Calculated properties

r2SCAN meta-GGA predicts that Bi₂Se (P-3m1) has a lattice constant a of 4.233 Å and a lattice constant c of 24.48 Å. vdW-DF2 predicts that AuCu₂Al (Pmmm) (remark: doubtful: it relaxed to a cell whose proportions differ from the given one's by over 8%) has a bulk modulus of 99 GPa. r2SCAN meta-GGA predicts that neutral Va_Fe in NiFeSb (R3m) (calculated in a cell of 24 atoms) has a largest shift of a host atom of 0.087 Å. r2SCAN meta-GGA predicts that CaCd₂P₂ (11-20) (P-3m1) (film 6.5 angstroms in thickness) has an electron affinity of 3.84 eV. DFT (PBEsol) gives a 2D slab of romarchite (SnO) (2 monolayers) an electron affinity of 3.52 eV. As measured, SnO (P4/nmm) has an electron affinity of 3.8 eV (printed film about 4 nm thick, UPS). DFT (PBEsol) predicts that neutral Va_La in LaPt₃Si (Pm) (30-atom supercell, referenced to the pure elements) has a formation energy of 4.60 eV. DFT-LDA predicts that a 2D slab of BN (P-6m2) (3 monolayers) has an ionization energy of 6.05 eV. DFT (PBE) gives InAl₄P₂As₃ (11-20) (R3m) (film 6.0 angstroms in thickness) an ionization energy of 5.44 eV. DFT (PBE) predicts that TaNbN₂ (P-6m2) has a density of states within about 0.2 eV of the Fermi level of 0.185 states/eV per atom and a mean Fermi velocity of 4.618 10⁵ m/s. DFT (PBEsol) predicts that Mo₃Ir (Pm-3n) has a density of states within about 0.4 eV of the Fermi level of 1.086 states/eV per atom. PBE+D3(BJ) predicts that As_Se (next to 2 Sn and 1 Zr) in ZrSnS₂Se₂ (Pm) (on 1 of 8 sublattice sites) has a substitution energy of 1.47 eV. DFT (PBEsol) gives neutral As_Al (site 2 of 6) in Al₆Sb₅As (Pm) (24-atom supercell, referenced to the pure elements) a formation energy of 1.32 eV. DFT (PBE) gives Lu₂Si₂O₇ (110) (C2/m) (film 5.3 angstroms in thickness) a surface energy of 1.07 J/m2. r2SCAN meta-GGA gives a (110)-oriented slab of AlAs (≈12 Å thick, As → Sb substitution at the outermost As sites) a theoretical smallest direct gap of 1.321 eV. PBE+D3(BJ) gives the (11-20) surface of Cd2ZnTe3 (P3m1) (4.5 Å film) an ionization energy of 5.34 eV. rSCAN predicts that Nb_Cr in TiCrP (P-62m) (on 1 of 9 sublattice sites) has a density of states within about 0.4 eV of the Fermi level of 0.651 states/eV per atom. MACE-MPA-0+D3(BJ) (machine-learned potential) gives the (0001) surface of corundum-type In2O3 (R-3c) (9.7 Å film) a surface energy of 1.45 J/m2. DFT (PBE) gives BaCaF₄ (11-20) (R-3m) (film 4.2 angstroms in thickness) an electron affinity of 1.12 eV. PET-MAD-S 1.6+D3(BJ) (machine-learned potential) gives neutral Hᵢ in Mo₄S₅Se₃ (Pm) (24-atom supercell, referenced to the pure elements) a formation energy of 0.52 eV. r2SCAN+rVV10 gives a 2D slab of MnOF (Pnma) (2 monolayers) a work function of 7.09 eV. r2SCAN meta-GGA predicts that neutral Va_O (site 3 of 5) in K₂TaNbO₆ (Amm2) (30-atom supercell, referenced to the pure elements) has a formation energy of 6.20 eV. DFT (PBE) gives ScInGaAlN₄ (Pm) a static dielectric constant of 12.1. r2SCAN meta-GGA predicts that Se_B in NaPt₃B (P6/mmm) (Se doping level: 25%) has a density of states within about 0.4 eV of the Fermi level of 0.316 states/eV per atom. r2SCAN meta-GGA gives neutral Va_Al (5-fold site) in Al₂O₃ (R3m) (calculated in a cell of 35 atoms) a mean outward shift of the defect site's first shell of neighbours of 0.055 Å and a largest shift of a host atom of 0.259 Å. DFT-LDA predicts that a sheet of CuI (P3m1) (3 layers) has a mean electron effective mass of 0.25 m_e. HSE06@PBE predicts that a 2D slab of PtZnO₂ (P4/nmm) (3 monolayers) has an ionization energy of 6.76 eV. DFT (PBE) predicts that the (010) surface of TiO2 (Pnma) (9.4 Å film) has an electron affinity of 4.40 eV. When TiO2 (phase not stated) is measured, the electron affinity is 4.2 eV (approximate, solar cell photoanode). LAK gives the (10-10) surface of wurtzite InSb (P63mc) (12.1 Å film) an ionization energy of 4.70 eV. As measured, InSb (F-43m) has an ionisation energy of 4.77 eV. EAM (force field) gives NiFe (11-20) (P-6m2) (film 6.2 angstroms in thickness) a surface energy of 1.83 J/m2. DFT (PBEsol) gives fcc Mg (311) (film 6.8 angstroms in thickness) a work function of 3.55 eV. Experimentally, Mg (P63/mmc) has a work function of 3.67 eV (average over surfaces). PET-MAD-S 1.6+D3(BJ) (machine-learned potential) predicts that a 2D slab of WMoS₂Te₂ (Cm) (2 monolayers) has a cleavage energy of 0.53 J/m2. r2SCAN+rVV10 predicts that neutral Va_S (site 2 of 4) in 6R-TaS₂ (R3m) (calculated in a cell of 24 atoms) has a density of states within about 0.4 eV of the Fermi level of 0.395 states/eV per atom.